DFT results

| compound | system | functional | remark | result |
|---|---|---|---|---|
| splitting of CHCHCCHCHCHCCH* into co-products CHCCHCHCHCCH* and CH* on the (100) face of rhodium | - | RPBE//rev-vdW-DF2 | - | E$_{TS}$ − E$_{IS}$, with the adsorbed reactant as initial state 1.20 eV |
| CCCHCHCO(a) → CCHCHCC(a) + O(a) on the Ir(100) facet | - | optB88-vdW//rev-vdW-DF2 | the same calculation in rev-vdW-DF2 missed its lab check | E$_{TS}$ − E$_{IS}$, with the adsorbed reactant as initial state 0.84 eV |
| splitting of surface-bound NH$_{3}$ into surface-bound NH$_{2}$ and H on the molybdenum (321) surface already carrying 2.4 cyclopentadienyl ligands per square nanometer | cell cross-section 1.67 nm^2 | RPBE//rev-vdW-DF2 | the layer has a lower arrangement that the search missed | E$_{TS}$ − E$_{IS}$, with the adsorbed reactant as initial state 0.77 eV |
| reaction Al(Me-amd)I* → AlI* + Me-amd* on Al/Cu-terminated θ-CuAl2(101) | Me-amd: N,N'-dimethylacetamidinate | r2SCAN+rVV10//rev-vdW-DF2 | the same calculation in rev-vdW-DF2 missed its lab check | E$_{TS}$ − E$_{IS}$, with the adsorbed reactant as initial state 0.88 eV |
| reaction Zr(MeCp)2* → Zr(cyclo[C(CH2)CHCHCHCH])(MeCp)* + H* on Al-terminated D023-ZrAl3(110) | - | r2SCAN+rVV10//rev-vdW-DF2 | the same calculation in rev-vdW-DF2 missed its lab check | E$_{TS}$ − E$_{IS}$, with the adsorbed reactant as initial state 1.38 eV |
| reaction Ru(EtCp)2* → Ru(cyclo[C(CHCH3)CHCHCHCH])(EtCp)* + H* on Ru(0001) precovered with 7.5 CO per nm² | cell cross-section 1.59 nm^2 | RPBE//rev-vdW-DF2 | the reactant is unbound in this method, so this means little | E$_{TS}$ − E$_{IS}$, with the adsorbed reactant as initial state 0.88 eV |
| reaction Hf(N(CH3)2)Cp(NH)* → Hf(N(CH3)2)(Cp)* + NH* on Hf/N-terminated HfN(100) | - | RPBE//rev-vdW-DF2 | - | E$_{TS}$ − E$_{IS}$, with the adsorbed reactant as initial state 2.14 eV |
| the reaction Al(CH3)2* → Al(CH3)* + CH3* on Co(0001) | - | RPBE//rev-vdW-DF2 | - | E$_{TS}$ − E$_{IS}$, with the adsorbed reactant as initial state 0.11 eV |
| C$_{2}$H$_{5}$* → CH$_{3}$CH* + H* on the Al-terminated Ni$_{2}$Al$_{3}$(10-11) surface | - | optB88-vdW//rev-vdW-DF2 | the same calculation in rev-vdW-DF2 missed its lab check | E$_{TS}$ − E$_{IS}$, with the adsorbed reactant as initial state 1.52 eV |
| the reaction Si3H8* → SiH3SiH2SiH2* + H* on Ni/Si-terminated NiSi(111) precovered with 1.3 iPr-amd per nm² | 1.54 nm² cell, iPr-amd: N,N'-diisopropylacetamidinate | RPBE//rev-vdW-DF2 | an adsorbed state may be short-lived; only a state on top of the layer, and a chemisorbed one may have been missed; it may split as it lands; getting through the layer probably has a higher barrier; the reactant is unbound in this method, so this means little | E$_{TS}$ − E$_{IS}$, with the adsorbed reactant as initial state 0.70 eV |
| SiH$_{2}$I$_{2}$(ads) → SiH$_{2}$I(ads) + I(ads) on Ni-terminated δ-Ni$_{2}$Si(100) (axes b < a < c), Si-precovered at 13.4 nm⁻² | cell cross-section 1.05 nm^2 | optB88-vdW//rev-vdW-DF2 | the same calculation in rev-vdW-DF2 missed its lab check on clean surfaces' barriers; the surface itself rearranges; the saddle is mainly another motion than the bond's breaking | E$_{TS}$ − E$_{IS}$, with the adsorbed reactant as initial state 0.34 eV; E$_{TS}$ − E(separately adsorbed products) 1.82 eV; TS energy vs. gas-phase reactant -0.39 eV |
| SiIOH* → OH* + SiI* on Si-terminated Mo$_{5}$Si$_{3}$(110) | - | optB88-vdW//rev-vdW-DF2 | the same calculation in rev-vdW-DF2 missed its lab check; the barrier may be too low, as DFT didn't follow the whole path | E$_{TS}$ − E$_{IS}$, with the adsorbed reactant as initial state 0.84 eV |
| the reaction CH2CCH* → CHCCH* + H* on N/Ti-terminated TiN(100) | - | optB88-vdW//rev-vdW-DF2 | the same calculation in rev-vdW-DF2 missed its lab check | E$_{TS}$ − E$_{IS}$, with the adsorbed reactant as initial state 1.97 eV |
| reaction Sc(Me-amd)Cp2* → Sc(CH3NC(CH3)NCH2)Cp2* + H* on Al/Sc-terminated Al3Sc(111) precovered with 2.5 CH3CH(CH2)CH3 per nm² | 2.03 nm² cell, Me-amd: N,N'-dimethylacetamidinate | optB88-vdW//rev-vdW-DF2 | the same calculation in rev-vdW-DF2 missed its lab check on clean surfaces' barriers | E$_{TS}$ − E$_{IS}$, with the adsorbed reactant as initial state 1.34 eV; ΔE$_{a}$,app (covered − clean), with gas-phase reference states -0.21 eV |
| the reaction SiH3CH3* → CH3* + SiH3* on Ru/Si-terminated CsCl-type RuSi(110) precovered with 14.4 Si per nm² | 0.97 nm² cell | r2SCAN+rVV10//rev-vdW-DF2 | the same calculation in rev-vdW-DF2 missed its lab check on clean surfaces' barriers | E$_{TS}$ − E$_{IS}$, with the adsorbed reactant as initial state 2.11 eV; TS energy vs. gas-phase reactant 1.81 eV |
| reaction Ru(CO)$_{5}$* → Ru(CO)$_{4}$* + CO* on Al-terminated RuAl(100) precovered with 6.2 CO per nm² | cell cross-section 1.61 nm^2 | r2SCAN+rVV10//rev-vdW-DF2 | the same calculation in rev-vdW-DF2 missed its lab check on clean surfaces' barriers | E$_{TS}$ − E$_{IS}$, with the adsorbed reactant as initial state 0.48 eV; ΔE$_{a}$,app (covered − clean), with gas-phase reference states -0.13 eV |
| the reaction SiH2I2* → SiH2I* + I* on Si-terminated C54-TiSi2(111) precovered with 10.3 CH3 per nm² | 1.36 nm² cell | rev-vdW-DF2 | this method missed its lab check on clean surfaces' barriers; the surface itself rearranges; the layer rearranges into a lower form than its reference; the layer has a lower arrangement that the search missed; counts from the reactant's rearranged layer; may include a further rebuilding of the surface; the barrier may be too low, as DFT didn't follow the whole path | E$_{TS}$ − E$_{IS}$, with the adsorbed reactant as initial state 1.75 eV |
| Cl elimination from adsorbed SiCl$_{4}$ to adsorbed SiCl$_{3}$ on Si-terminated IrSi(011) (lattice axes b < a < c) carrying 5.1 F/nm² | cell cross-section 1.57 nm^2 | RPBE//rev-vdW-DF2 | the barrier may be too high, as the path starts above the reactants' lowest state; the surface itself rearranges; the layer rearranges into a higher form than its reference, and a lower one may exist; the reactant is unbound in this method, so this means little | E$_{TS}$ − E$_{IS}$, with the adsorbed reactant as initial state 2.52 eV |
| PFO(a) → PO(a) + F(a) on the Pt(111) facet | - | rev-vdW-DF2 | this method missed its lab check | E$_{TS}$ − E$_{IS}$, with the adsorbed reactant as initial state 1.10 eV |
| reaction Co(acac)2* → Co(CH3C(O)CHC(CH2)O)(acac)* + H* on Si-terminated CoSi2(111) precovered with 6.1 Co per nm² | 1.49 nm² cell, acac: acetylacetonate | RPBE//rev-vdW-DF2 | - | E$_{TS}$ − E$_{IS}$, with the adsorbed reactant as initial state 0.83 eV; TS energy vs. gas-phase reactant 0.49 eV; ΔE$_{a}$,app (covered − clean), with gas-phase reference states -0.55 eV |
| reaction Zr(CH3O)(MeCp)(CH3)* → Zr(MeCp)(CH3)* + CH3O* on Si-terminated ZrSi2(021) (axes c < a < b) | - | r2SCAN+rVV10//rev-vdW-DF2 | the same calculation in rev-vdW-DF2 missed its lab check | E$_{TS}$ − E$_{IS}$, with the adsorbed reactant as initial state 0.77 eV |